Computed values

Task: estimate the r²SCAN result for CaYMgGa in #216.
Answer: lightness in the CIE L*a*b* color space 80, a* 1, b* value -2 and C* value in CIELAB color space 3

Task: estimate the r²SCAN result for Ta3NbAu in #2.
Answer: imaginary part of the dielectric constant due to interband transitions at 3 eV 16 and imaginary part of the dielectric constant due to interband transitions at 5 eV 13